* O vacancy near the interface of SiO2 on Si3N4 (model 2), a-SiO2 side, 0.6 Å from interface 1, site with 2 Si nearest neighbors: DFT-HSE06 (remark: one site in one model; this method missed its lab check) transition level above valence band of amorphous SiO2 (0/-1) 6.15 eV, transition level below conduction band of amorphous SiO2 (0/-1) 1.32 eV